| Formula | Space group | System | Functional | mh* (harmonic average over directions) [mₑ] |
|---|---|---|---|---|
| Mg6Te5Se | C2/m, monoclinic | ε = -3.6% along [010], all other strain components zero | TASK | 0.382 |